First-principles data

Re at the Al position ($\mathrm{Re_{Al}}$) in alpha-Al$_2$O$_3$ (R$\bar{3}$c, no. 167) (M$_{tot}$ = 1 μ_B at q = -3, M$_{tot}$ = 0 μ_B at q = -4) was studied in r2SCAN (remark: one charge is never the lowest (negative U); an unsure charge correction; such values missed their lab check), where its PL FWHM (0 K, hole capture, initial charge -4) equals 0.53 eV.
The N-N pair ($\mathrm{N_{O}}$–$\mathrm{N_{O}}$) in m-HfO$_2$ (at O sites with 3 Hf neighbors (average 2.08 Å) and 3 Hf neighbors (average 2.08 Å), spin moment 2 μB in the +2 charge state and 1 μB in the +1 charge state) was studied in HISS (remark: the spin is unsure; the host also self-traps holes; such values missed their lab check), where its PL FWHM (0 K, hole capture, initial charge +1) equals 0.60 eV.
The H-Mg pair ($\mathrm{H_{i}}$–$\mathrm{Mg_{Si}}$) in 4H-CSi (Si site with quasi-cubic stacking, spin magnetic moments of 2 μB in the +1 charge state and 1 μB in the 0 charge state, with the +1 state in a metastable atomic configuration) was studied in r2SCAN (remark: one charge would lose its carrier to a band; such values missed their lab check), where its 0 K emission peak width (FWHM) for capture of a CBM electron by the +1 charge state equals 0.29 eV.
The vacancy-Ga pair ($\mathrm{Vac_{N}}$–$\mathrm{Ga_{Al}}$) in wurtzite AlN (P6$_3$mc, no. 186) (M$_{tot}$ = 0 μ_B at q = +1, M$_{tot}$ = 1 μ_B at q = 0) was studied in r2SCAN (remark: such values missed their lab check), where its 0 K emission peak width (FWHM) for capture of a CBM electron by the +1 charge state equals 0.49 eV and its PL FWHM (0 K, hole capture, initial charge 0) equals 0.51 eV.